DFT results

a-InGaZnO4, Zn atom (bonded to 5 O; to 4 O without the defect; 2.41 Å from the defect) at interstitial H (charge -1; as a hydroxyl; nearest metals Zn at 2.2 Å, Zn at 2.4 Å, In at 2.8 Å, Ga at 2.9 Å and Zn at 3.1 Å) / DFT (r2SCAN) (remark: not checked against measurements; a learned potential made the glass; metals trap two of the electrons, and in HSE06 such forms are almost never as stable as charge +1; includes a lasting rearrangement of the glass; without the cell's charged background, about 0.2 eV higher per unit of positive charge; with the core hole its sign may differ) / initial-state Zn 1s binding-energy shift (relative to its element's mean in the defect-free film) -0.29 eV / initial-state Zn 1s binding-energy shift (relative to the same atom without the defect) -0.31 eV